First-principles data

the arsenic vacancy (V_As) close to the interface of gallium-terminated GaAs(001) with Al2O3 (d = 7.6 Å from interface 1 on the GaAs side, upper GaAs (001) face with cation termination contacting Al2O3, 4×Ga coordination) was studied in HISS (remark: one site in one model; the same calculation in HSE06 missed its lab check), where its +3/+1 CTL relative to the GaAs VBM equals 0.08 eV and its +1/-1 CTL relative to the GaAs VBM equals 0.96 eV.